Simulation summary

According to GGA-PBE, Cu3Au-type Ag3Au has a density of states within about 0.4 eV of the Fermi level of 0.283 states/eV per atom, a Drude plasma energy (mean over directions) of 8.243 eV, a resistivity times mean free path, ρλ (mean over directions) of 9.741 10⁻¹⁶ Ω m² and an energy of mixing from Au and Ag in the Fm-3m structure of -45.92 meV/atom.
According to r²SCAN, Na on the Ta site in TaNbVN3 in #156 (1 in 4) has a density of states within about 0.4 eV of the Fermi level of 0.322 states/eV per atom.
At the r²SCAN level, KAlTe2 in #140 shows a volume of 33 Å³/atom.
According to GGA-PBE, W2MoSi6 in #12 has a density of states within about 0.2 eV of the Fermi level of 0.090 states/eV per atom.
According to PBE+D3, Ag2O3 (010) in #43 (12.9 Å film) has an ionization energy of 6.9 eV.
According to GGA-PBEsol, Mo substituting for W in W2B in I4/mcm (1 in 16) has a density of states within about 0.4 eV of the Fermi level of 0.549 states/eV per atom.
At the GGA-PBE level, Au on the Ag site in AgCuAl2 in #99 (1 in 8) (remark: doubtful: it includes the strain energy of another functional's geometry) shows a substitution energy of -0.5 eV.
At the GGA-PBE level, LiGaSSe (100) in #31 (7.8 Å film) shows an electron affinity of 3.5 eV.